Simulation summary

Calculations on Rb<sub>2</sub>Mn<sub>2</sub>O<sub>3</sub>(SeO<sub>4</sub>)<sub>2</sub> (R3) with r2SCAN+U yield a total magnetic moment per atom of 0.0 μ_B/atom.
Calculations on Co<sub>2</sub>GeSi<sub>2</sub> (P3m1) with DFT-r2SCAN yield a total magnetic moment per atom of 0.0 μ_B/atom.
Calculations on KBaNiO3 (P21/m) with r2SCAN+U yield a total magnetic moment per atom of 0.0 μ_B/atom.
With r2SCAN+rVV10, we obtain for Si3H(NH2)NCl7 (P1) an E<sub>f</sub> of -1.1 eV atom⁻¹.
Calculations on NiMn2Cl6 (P-31m) with DFT-PBE yield an atomic volume of 26 Å³/atom.
With r2SCAN+U, we obtain for CoFeTa<sub>4</sub>O<sub>12</sub> (Cmmm) a largest site-resolved magnetic moment of 3.48 μ_B, a magnetisation μ<sub>0M</sub> of 0.39 T and an energy change from FM to the most stable non-FM ordering of 1 meV per magnetic atom.
Calculations on Ba<sub>2</sub>LaCu<sub>2</sub>AuO<sub>7</sub> (Pmmm) (element: Cu) with PET-OMat, harmonic (on a structure that the potential relaxed and DFT didn't) yield a MLIP-predicted lowest ω<sub>opt</sub>(Γ) (< 0 if imaginary) of -230 cm-1, a MLIP highest zone-center phonon frequency without the non-analytical correction of 601 cm-1, a lowest vibrational wavenumber among modes that double the unit cell (machine-learned force field, negative when imaginary) of -230 cm-1, an imaginary soft-mode frequency from an ML potential (most negative value, 0 if none) of -230 cm-1 and a maximum phonon frequency (machine-learning potential) of 633 cm-1.
With an optimally tuned hybrid (PBE-based), we obtain for KYSe<sub>2</sub> (R-3m) an optimally tuned short-range exact-exchange fraction of 37.4 % and a spatial spread of the Wannier orbital on which the hybrid functional is tuned of 2.48 Å².